Computed values

Within HSE06 hybrid DFT, orthorhombic zinc silicon nitride (Pna2_1, no. 33) is found to have a calculated least direct gap of 5.16 eV.
Within r2SCANh, Be15PtSe16 (C2/m, no. 12) is found to have a density of 3.95 g/cm³ and an energy above competing phases of 492 meV/atom.